Simulation summary

Compound & Case & Method & Remark & IE shift vs. bare film (from bulk Ev, avg. of both faces) [eV] \\
\hline
slab model of the orthorhombic Pca21 Hf0.5Zr0.5O2 (011) surface (free-standing, 6 cation layers) & polar axis: c, ordering: alternate Hf and Zr planes, adsorbates per 37 Å²: 1 OH⁻ on positive face, 1 H⁺ on negative face & r2SCAN+rVV10 & not checked against measurements; the bare film is only metastable; sensitive to the arrangement of H & -0.15 \\